[LDA] Ti₈ZnSb₂(001) in C2/m, 12.7 Å film: theoretical band gap = 0.00 eV
[HSE06] Rb₂MgFeH₆(112̄0) in P3̄m1, 6.0 Å film: theoretical band gap = 2.27 eV
[r²SCAN] Zr₃Ti₂N₅ in I4/mmm: lattice constant a = 3.164 Å, lattice constant c = 22.32 Å, density = 6.531 g/cm³, mean distance to the nearest neighbour = 2.191 Å, shortest distance between two atoms = 2.174 Å
[rVV10] Bi₂Sb₂SeTe₅ in C2/m: lattice constant a = 7.611 Å, lattice constant b = 4.389 Å, lattice constant c = 20.57 Å
[PBEsol] MgFeF₄ in C2/c: net moment = 0.67 μB per atom
[HSE06] Mg₃HgSe₄ in Pmn2₁, substitutional Bi on the Hg site, 1 in 4: substitution energy = 1.50 eV
[r²SCAN] Cd₄HgTe₅(100) in I4̄m2, 4.6 Å film: ionization potential = 5.51 eV
[LDA] ScRuPb₂O₆ in P2₁/c, neutral Pb-on-Sc antisite, 40-atom cell (remark: not the ground state): density of states within about 0.4 eV of the Fermi level = 0.514 states/eV per atom, spin polarisation near the Fermi level = -1.09 %, net spin moment of the cell = 3.271 μB, largest spin moment on one atom = 0.688 μB
[PET-OMAD-S (machine-learned potential)] Mg₅CdHg₂Se₈ in Cm: volume = 27.0 Å³ per atom
[HSE06] Li₆AsSb in P6̄m2, neutral Li vacancy (next to 3 Sb), 24-atom cell (remark: doubtful): net spin moment of the cell = 0.000 μB, largest spin moment on one atom = 0.000 μB
[r2SCAN+rVV10] MnFe₃PdNi in Pm, substitutional Co on the Pd site, 1 in 6: density of states within about 0.4 eV of the Fermi level = 0.664 states/eV per atom, spin polarisation near the Fermi level = -59.81 %
[optB88-vdW] LaPtGa₂, thin (001)-oriented layer, about 9 Å thick (on the ordered crystal's own axes), with Sn for the outermost Ga: density of states within about 0.2 eV of the Fermi level = 0.737 states/eV per atom
[r²SCAN] HfVO₄(001) in Pmmm, 10.0 Å film: mean distance to the nearest neighbour = 1.901 Å, distance between the film's outermost nuclei = 9.460 Å, shortest distance between two atoms = 1.759 Å
[r²SCAN] PdCoNiRhO₆ in R3: volume = 9.9 Å³ per atom
[PET-OMAD-S (machine-learned potential)] BaOs₄Sb₁₂ in Im3̄, neutral Os vacancy, 34-atom cell, from the pure elements: defect formation energy = 1.20 eV
[HSE06] HfAgZn(101̄0) in P6̄2m, 6.7 Å film: work function = 4.32 eV